Computed values

formula & system & functional & remark & result \\
\hline
Σ19 (116)[1-10] symmetric tilt grain boundary in CsCl-type RuAl & - & r²SCAN + Landauer transport & this method missed its lab check on pure metals' clean boundaries; its magnetic state is unsure; may not be converged & specific resistance 0.700 fΩ m²; mean electron reflection probability 47.5 %; Landauer conductance per area 0.6779 ×10¹⁵ S/m² \\
reaction MoO2Cl2(OH2)(g) + e⁻ → MoOCl2(OH2)⁺(g) + O(g) + 2e⁻ & - & B2GP-PLYP-D3(BJ)//ωB97X-D3(BJ) & not checked against measurements & thermochemical threshold energy at 0 K 13.83 eV \\
reaction AlCl(NH2)2(g) → AlCl(NH2)(g) + NH2(g) & - & PBE0-D3(BJ)//ωB97X-D3(BJ) & not checked against measurements & bond dissociation energy at 0 K 4.37 eV \\
bare Mo(110) & reaction NMe2* + H* → HNMe2 (ligand's removal by adsorbed hydrogen; following HNMe2 → NMe2* + H*), 1.12 nm² cell & rev-vdW-DF2//r²SCAN+rVV10 & not checked against measurements; its electronic state is in doubt & reverse barrier (from the adsorbed products) 0.82 eV \\
NiSi2 & loosely packed step along the [11-2] direction on the (111) facet, fluorite structure, unreconstructed, terrace ending in a whole Si-Ni-Si layer, one layer high, from the vicinal (021) surface with terraces 3.8 Å wide, third lowest-energy edge termination in PBEsol at midway chemical potentials, whose least coordinated atom is Si with 4 neighbours, stoichiometric, for the Ni atom with 7 neighbours within 2.80 Å & PBEsol & - & outward displacement from the bulk site (normal to the vicinal surface) -0.06 Å; mean change in its bond lengths from the bulk -0.3 %; centre of its occupied d states (relative to the Fermi level) -3.09 eV \\
Mo monomer on Ag(111) & - & PBEsol & the same calculation in r2SCAN+rVV10 missed its lab check on barriers & hopping diffusion barrier in the easiest direction 0.037 eV \\
clean Si(001)-(2×1) with a top layer of As & reaction Sb (adatom) + As (top layer) → Sb (top layer) + As (adatom) (incorporation of an adatom), lateral cell area of 2.36 nm² & rev-vdW-DF2//r²SCAN+rVV10 & not checked against measurements & incorporation energy (negative if favourable) 0.34 eV \\
Sb(OH)3(aq) + H2O = Sb(OH)4⁻ + H⁺ & - & ωB97M-V/C-PCM//B3LYP-D4 with no outer waters and a literature proton hydration energy & the same calculation in ωB97M-V/SMD missed its lab check & pKa at 25 °C 13.7 \\
SiH2(NHtBu)2 adsorbed on bare NiSi(010), in the setting Pnma, whose b is the shortest axis & molecular adsorption, coverage 0.44 nm⁻² & r²SCAN+rVV10 & not checked against measurements; the thin slab distorts; the surface is metastable, as it has a lower form & adsorption energy (negative if bound) -2.40 eV \\
a-InGaZnO4 (6.9 OH/nm²) & surface Ga atom (bonded to 4 O; 4.7 Å below the adsorbate-free surface's top heavy atom) beside the adsorbed product of the step O-Mg(C5H5)* + H2O → O-Mg(OH)* + CpH (earlier: MgCp2 binds at O-H and loses Cp as CpH), adsorbed at an areal density of 0.86/nm² & r²SCAN on r²SCAN+rVV10 geometries & one small patch, and a learned potential made the glass; the surface is metastable, as it has a lower form; the product may have lower forms & Bader charge of Ga (ground state) 1.90 e; Bader charge of Ga (with the core hole, counting its charge) 2.26 e \\
dissociative ionization of gaseous CH2ClI into CH2I + Cl⁺ + 2 e⁻ by electron impact & - & r²SCAN-D4//ωB97X-D3(BJ) & - & thermochemical threshold energy at 0 K 16.23 eV \\
bare W(110) & triethylaluminium adsorbed, 1.13 nm² cell & transition-state theory on rev-vdW-DF2//r²SCAN+rVV10 & this method missed its lab check on desorption; a lower, reacted state exists & Arrhenius activation energy of molecular desorption (250 °C) 2.26 eV; log10 of the rate constant of molecular desorption in s⁻¹ (150 °C) -6.8; log10 of the rate constant of molecular desorption in s⁻¹ (250 °C) -1.6; log10 of the rate constant of molecular desorption in s⁻¹ (350 °C) 1.8; log10 of the rate constant of molecular desorption in s⁻¹ (450 °C) 4.3 \\